DFT results

an O vacancy with added 2 F near the interface of amorphous HfO2 on amorphous InGa3Zn2O8, 1.4 Å into the amorphous InGa3Zn2O8 from interface 1 by DFT-r2SCAN (remark: one site in one model; includes a wider rearrangement of the stack; a lower state of another sort isn't counted; a lower structure may be missing; not checked against measurements) -> E_bind (>0 if bound) with respect to 2 separate F_i at 5.4 Å inside a-InGa3Zn2O8, E_F at the a-InGa3Zn2O8 valence-band maximum 1.10 eV